Computed values

r²SCAN run on barium lanthanum tin oxide (Ba₃LaSn₂O₉) in P3̄m1 finished: unit-cell edge length a = 6.043 Å, lattice parameter c = 7.535 Å
r²SCAN run on Mg2AuAg in Fm-3m, Cd substituting for Au, 1 in 16 finished: unit-cell edge length a = 6.568 Å, average distance from the impurity site to the 8 nearest atoms = 2.923 Å, lattice volume change on a per-atom basis = 0.536 %
r²SCAN run on lanthanum silver oxide (La₂Ag₂O₅) in C2/m finished: unit-cell edge length a = 13.16 Å, cell parameter along the b axis = 4.236 Å, lattice parameter c = 5.241 Å
r²SCAN run on Hg1 S1 Se1 Zn1 in Cm, chlorine-on-sulfur substitution (next to 1 Hg and 3 Zn), sublattice concentration 1/9 finished: unit-cell edge length a = 7.073 Å, cell parameter along the b axis = 4.116 Å, lattice parameter c = 20.72 Å, average distance from the impurity site to the 4 nearest atoms = 2.941 Å, lattice volume change on a per-atom basis = 2.943 %
r²SCAN run on intermetallic Ti₃W₃Al₂ in R32 finished: unit-cell edge length a = 7.129 Å, lattice parameter c = 8.593 Å, mass density = 9.868 g/cm^3, mean distance to the closest neighbouring atom = 2.568 Å, minimum interatomic distance = 2.510 Å
GGA-PBEsol run on iron molybdenum oxide (FeMoO₄) in F4̄3m finished: unit-cell edge length a = 8.436 Å
HSE06 run on YAlO3 in Pnma, Co substituting for Al, 1 in 8 finished: unit-cell edge length a = 5.375 Å, cell parameter along the b axis = 7.356 Å, lattice parameter c = 5.183 Å, average distance from the impurity site to the 6 nearest atoms = 1.975 Å, lattice volume change on a per-atom basis = 1.160 %
r²SCAN run on NbRu2Ni in P4/mmm, Zr substituting for Nb, 1 in 8 finished: unit-cell edge length a = 3.840 Å, lattice parameter c = 3.740 Å, average distance from the impurity site to the 12 nearest atoms = 2.732 Å, lattice volume change on a per-atom basis = 0.695 %